First-principles data

Formula, Case, Functional, Remark, Result
bare W(100), "one impact of a neutral 15 eV He atom, incident along the normal, on a line that passes 1.87 Å from W at the top and 0.60 Å from W 1.5 Å below the top, slab at 0 K, depths below the host's highest atom, negative above it", r2SCAN molecular dynamics, "one trajectory, not a mean", instantaneous slab kinetic energy (t = 0.5 fs) 0.00 eV; instantaneous slab kinetic energy (t = 2.9 fs) 0.00 eV; instantaneous slab kinetic energy (t = 5.4 fs) 0.00 eV; instantaneous slab kinetic energy (t = 7.9 fs) 0.00 eV; instantaneous slab kinetic energy (t = 10.5 fs) 0.00 eV; instantaneous slab kinetic energy (t = 13.4 fs) 0.02 eV
bare Pt(111) slab, "one impact of a neutral 14.3 eV Xe atom, angle to normal: 45°, impact parameters: 1.72 Å and 1.99 Å (two top-layer Pt atoms), slab temperature: 0 K, depth origin: topmost host atom, positive downward", r2SCAN molecular dynamics, "one trajectory, not a mean", instantaneous slab kinetic energy (t = 80.5 fs) 0.69 eV; instantaneous slab kinetic energy (t = 90.9 fs) 1.75 eV; instantaneous slab kinetic energy (t = 127.8 fs) 2.72 eV; instantaneous slab kinetic energy (t = 164.5 fs) 2.33 eV; instantaneous slab kinetic energy (t = 218 fs) 1.86 eV; instantaneous slab kinetic energy (t = 253.7 fs) 1.78 eV